Simulation summary

[SevenNet-l3i5 (machine-learned potential)] Nb2TeSSe2, ultrathin sheet (remark: doubtful: the cell and its end members may not have kept one structure): alloy formation energy referenced to the corresponding NbSSe and NbTeSe sheets = -20.31 meV atom⁻¹